DFT results

MS1 predicts that Ta substituting for Sn in chalcopyrite ZnSnP2 (space group I-42d) (1 in 8) has a net spin moment of the cell of 1 μB and a largest spin moment on one atom of 0.536 μB.
HSE06+SOC predicts that a neutral I vacancy in I₆MnSbTl (space group P312) (27 atoms/cell) (remark: doubtful) has a net spin moment of the cell of 15.97 μB.
PBEsol+SOC gives W-site Ti in CaO₄W (space group C2/c) (1 in every 4 substituted) a net spin moment of the cell of 1.999 μB, a largest spin moment on one atom of 0.496 μB and a largest orbital moment on one atom, in size of 0.004 μB.
PBEsol+SOC gives S-site Bi (next to 2 Co, 1 Cr and 1 Mg) in CoCrMgS₄ (space group Imma) (1 in every 16 substituted) (remark: doubtful: the moment doesn't fit the electron count, so bands are partly filled on this k-mesh) a net spin moment of the cell of 12.83 μB, a largest spin moment on one atom of 2.949 μB and a largest orbital moment on one atom, in size of 0.076 μB.
TASK gives a neutral Al vacancy (site 2 of 4) in Al₄AsGa₂Sb₅ (space group P3m1) (36 atoms/cell) (remark: doubtful) a net spin moment of the cell of 1.006 μB.
r2SCAN+D3(BJ) predicts that Y-site Sn (site 1 of 2) in cubic O₃Y₂ (1 in every 16 substituted) has a net spin moment of the cell of 1 μB and a largest spin moment on one atom of 0.236 μB.
r²SCAN gives Ca-site Cu in ordered Sr₀.₈Ca₀.₂O (space group I4/m) (1 in every 4 substituted) a net spin moment of the cell of 1 μB and a largest spin moment on one atom of 0.609 μB.
r²SCAN predicts that the neutral H interstitial in CrMg₂S₈Y₃ (space group R3̄m) (28 atoms/cell) has a net spin moment of the cell of 7 μB and a largest spin moment on one atom of 3.338 μB.